Simulation summary

At the hybrid DFT (HSE06) level, rock-salt burnt lime (Fm-3m) shows a κL along the highest-κL direction (BTE, HSE06, 300 K) of 25.48 W m⁻¹ K⁻¹. At the r²SCAN, for the best-conducting or the mean polarisation level, ordered W0.25Mo0.75 (Fm-3m) (remark: above a zero of ε1 at 1.52 eV that is too damped to count) shows a lowest plasmon energy (best-conducting or mean polarization) of 10.89 eV. At the r²SCAN+U level, BaMo4(PO4)6 (P1) shows an atomic volume of 13.7 Å³ per atom. At the DFT (PBEsol) level, Ti2CN (Imma) (wavelength: 633, thickness: 10) shows a b* color value (+ yellow, − blue) of -8, a chroma in the L*a*b* color space of 8, a flat-surface solar absorptance of 47 %, a luminous transmittance in daylight (10 nm film) of 46 %, a hyperbolic window width ΔE of 0.00 eV and a difference in %R between polarizations (λ = 633 nm) of 2 points. According to DFT (r2SCAN), YIn (Cmcm) (remark: the magnetic order is undecided) has a maximum on-site magnetic moment of 0.08 μ_B, a saturation magnetisation μ_0M_s of 0.04 T, an absolute DOS spin polarization at EF of 34 % and a min(E_non-FM) − EFM of 4 meV per magnetic atom. As measured, SiSeS (phase not stated) has a density of 2.63 g/cm³ (orthorhombic, shock-synthesised). According to r²SCAN+D4, SiSeS (P21/c) has a mass per unit volume of 3.09 g/cm^3 and an energy above the lowest-energy combination of other phases of 2 meV/atom. According to Boltzmann equation in r²SCAN, FeP4 (C2221) has a wave-like tunneling fraction of the lattice thermal conductivity at 300 K from the Boltzmann transport equation with r2SCAN of 0.27 %, an anisotropy factor κ_lat(max)/κ_lat(min) at T = 300 K from the BTE with the r2SCAN meta-GGA of 1.29, a worst-direction phonon thermal conductivity kph at 300 K (Boltzmann transport, r2SCAN) of 31.31 W m⁻¹ K⁻¹, a ⟨Γ/ω⟩ (phonon BTE, r2SCAN, 300 K) of 0.21 % and an avg. lattice thermal conductivity (LTC) at 300 K with the r2SCAN meta-GGA of 35.5 W m⁻¹ K⁻¹. According to r²SCAN+rVV10, TlSnSe3 (P-1) has a mass per unit volume of 6.37 g/cm^3, an energy above the lowest-energy combination of other phases of 30 meV/atom and an atomization energy per atom of 3.18 eV per atom.